First-principles data

## splitting of the silicon–hydrogen bond of Si(SiH<sub>3</sub>)(OH)<sub>2</sub>–H (a cluster mimicking silicon) by HF dissolved in water, 3 further explicit waters, etchant at 1 mol/L, an alternative to the lowest path found, associative path
DLPNO-CCSD(T)/CBS//B3LYP-D4 plus ωB97M-V/SMD solvation results
remark: this method missed its lab check
ΔG‡(25 °C, largest rise from reactants or any earlier minimum): 76.3 kJ mol⁻¹

## amorphous In-Ga-O with In:Ga = 2:1, O atom (of a hydroxyl; neighbours Ga at 1.98 Å (which has 5 O), Ga at 2.10 Å (5 O), In at 2.14 Å (6 O); H at 1.005 Å; 1.01 Å from the defect) at interstitial H (charge +1; as a hydroxyl; nearest metals Ga at 2.5 Å, Ga at 2.6 Å, In at 2.7 Å, In at 2.8 Å and In at 2.9 Å)
r2SCAN ΔSCF results
remark: a learned potential made the glass; without the cell's charged background, about 0.2 eV higher per unit of positive charge
O 1s XPS binding energy shift vs. the mean over O atoms in the defect-free film: 1.52 eV

## reaction O<sub>2</sub>* → 2 O* on Al-terminated RuAl(100)
harmonic transition-state theory on optB88-vdW//rev-vdW-DF2 results
remark: the same calculation in rev-vdW-DF2 missed its lab check on barriers; it probably has a faster way to split; the saddle is mainly another motion than the bond's breaking
log10 of the rate constant of the forward reaction in s⁻¹ at 200 °C: 11.8
log10 of the rate constant of the forward reaction in s⁻¹ at 300 °C: 11.9
log10 of the rate constant of the forward reaction in s⁻¹ at 400 °C: 12.0
lg(k<sub>rev</sub>/s⁻¹) at 300 °C, site-normalised, unit coverages: -21.0
base-10 logarithm of the reactive sticking coefficient at 300 °C: 0.0

## solid Ga(C17H30N3)(Me)2 (C17H30N3 has SMILES C1CCC(N=C([N-]C2CCCCC2)N2CCCC2)CC1), molecular crystal, space group Pbcn, 4 formula units per primitive cell, hypothetical packing copied from the Al analogue
rev-vdW-DF2 results
remark: this method missed its lab check on differences between like compounds; this functional's sublimation energies depend on the pseudopotentials
static-lattice sublimation energy: 144.0 kJ mol⁻¹
sublimation enthalpy at 298 K, estimated as the static lattice energy magnitude minus 2RT: 139.0 kJ mol⁻¹
cohesive energy of the crystal relative to unrelaxed molecules: 152.5 kJ mol⁻¹
negative of the monomer deformation energy in the crystal (−E<sub>def</sub>): -8.5 kJ mol⁻¹

## gas-phase dissociative electron attachment e⁻ + HfCp2Cl2 → HfCp2Cl⁻ + Cl
PBE0-D3(BJ)//ωB97X-D3(BJ) results
remark: not checked against measurements
thermochemical threshold at 0 K: 4.18 eV

## amorphous mixed oxide of indium, gallium and zinc in the atomic proportions 3:1:2, O atom (bonded to 2 In, 1 Ga and 1 Zn; 3.35 Å from the defect) at interstitial H (charge +1; as a hydroxyl; nearest metals Zn at 2.3 Å, Zn at 2.5 Å, Zn at 2.5 Å, In at 2.6 Å and In at 2.7 Å)
HSE06 on r2SCAN geometries results
remark: such values missed their lab check; a learned potential made the glass
C_Q(¹⁷O): 2.38 MHz

## gas-phase ion-pair formation e⁻ + InMe(OH)2 → In(OH)2⁻ + CH3⁺ + e⁻
B2GP-PLYP-D3(BJ)//ωB97X-D3(BJ) results
remark: not checked against measurements
thermochemical threshold at 0 K: 9.95 eV

## wurtzite GaN with 8.33% Y on the cation sublattice, (0001) film at -2% biaxial strain, one quasi-random Ga44Y4N48 cell, uniform polarization reversal through the layered hexagonal structure
DFT-LDA results
P<sub>s</sub> = ΔP/2 along the c axis: 138.8 μC/cm²

## the aqueous cleavage of the Ge-O bond of Ge(OH)F2-OGe(OH)3 (a cluster model of GeO2) by acid hydrolysis with H3O⁺, 3 further explicit waters, etchant at 1 mol/L, associative path
PBE0-D3(BJ)/SMD//B3LYP-D4 results
remark: this method missed its lab check; probably too high, as the hydronium must stay beside the bond
ΔG‡(25 °C, largest rise from reactants or any earlier minimum): 57.7 kJ mol⁻¹
log10 of the pseudo-first-order Eyring rate constant per bond in s⁻¹ at 25 °C and 1 mol/L etchant: 2.7

## alpha-quartz SiO2 [P3221], C on Si's site next to N on O's site, charge 0, C1 symmetry, local vibrational mode: the highest of 4, in a phonon gap
PBEsol at r2SCAN's lattice results
remark: its lab check passed, but had no case like this
harmonic wavenumber ν̃: 972 cm^-1

## Sc-doped polar orthorhombic Hf<sub>0.5</sub>Zr<sub>0.5</sub>O<sub>2</sub> (Pca2₁) with Sc on 12.5% of cation sites and charge-compensating vacancies on 3.12% of O sites, (111) film at -2% biaxial strain, one quasi-random Hf14Zr14Sc4O62 cell, single domain, axis 1 the long one and 3 along the polarization as counted from fluorite
DFT-LDA results
remark: not checked against measurements; the polar phase is strongly distorted
elastic stiffness constant C<sub>11</sub>: 356 GPa
elastic stiffness constant C<sub>22</sub>: 444 GPa
elastic stiffness constant C<sub>33</sub>: 460 GPa
elastic stiffness constant C<sub>23</sub>: 158 GPa
elastic stiffness constant C<sub>13</sub>: 145 GPa
elastic stiffness constant C<sub>12</sub>: 172 GPa

## N substituting for Se in an isolated 2H-WSe<sub>2</sub> monolayer biaxially stretched by 4%
HSE06 hybrid DFT results
remark: such sites, shapes and spins missed their lab check
total spin magnetization for charge state +1: 0.0 μB
d<sub>min</sub>(N–W) in charge state +1: 2.00 Å
Bader charge on N (q = +1): -1.31 e
total spin magnetization for charge state 0: 1 μB
d<sub>min</sub>(N–W) in charge state 0: 2.01 Å
Bader charge on N (q = 0): -1.31 e

## wurtzite GaN, Cu interstitial defect, in the growth that favours it most, with chemical potentials relative to the elements of -0.05 eV for Cu
r2SCAN with HSE06 band edges results
remark: a lower state may be missing; not checked against measurements
defect formation energy of the +1 charge state for E<sub>F</sub> at the valence band edge: 2.47 eV
formation energy with the Fermi level at midgap: 4.08 eV

## the reaction cyclo[C(CH3)CH2CH2CH2CH2]* → cyclo[C(CH3)CH2CH2CH2CH]* + H* on Al/Sc-terminated Al3Sc(111)
r2SCAN+rVV10//rev-vdW-DF2 results
remark: the same calculation in rev-vdW-DF2 missed its lab check
barrier height from the adsorbed reactant to the transition state: 0.57 eV

## amorphous mixed oxide of indium, gallium and zinc in the atomic proportions 5:1:6, O atom (bonded to 2 In and 1 Zn; to 2 In and 2 Zn without the defect; 1.61 Å from the defect) at interstitial H (charge +1; as a hydroxyl; nearest metals Zn at 2.4 Å, Zn at 2.4 Å, In at 2.5 Å, Zn at 2.8 Å and In at 2.9 Å)
HSE06 on r2SCAN geometries results
remark: such values missed their lab check; a learned potential made the glass
C_Q(¹⁷O): 3.59 MHz

## the reaction Si3H8* + Cl* → SiH3SiH2SiH2* + HCl* on Co/Si-terminated CoSi(100)
harmonic transition-state theory on rev-vdW-DF2 results
remark: this method missed its lab check on barriers; an adsorbate has partly split
log10 of the site-normalized forward rate constant in s⁻¹ at unit coverages, 200 °C: 1.6
log10 of the site-normalized forward rate constant in s⁻¹ at unit coverages, 300 °C: 3.6
log10 of the site-normalized forward rate constant in s⁻¹ at unit coverages, 400 °C: 5.0
lg(k<sub>rev</sub>/s⁻¹) at 300 °C, site-normalised, unit coverages: 8.4